DFT results

ZrNbSe4 (P2/m) / rev-vdW-DF2 / magnetic moment: 0.00 μB/atom
orthorhombic Rh3Sn4 (Pnma, orthorhombic) / r2SCAN / magnetic moment: 0.00 μB/atom
tetragonal BiNiO4 (I41md, tetragonal) / r2SCAN+U / magnetic moment: 0.17 μB/atom
orthorhombic Ti4ON (Cmmm, orthorhombic) / r2SCAN / magnetic moment: 0.00 μB/atom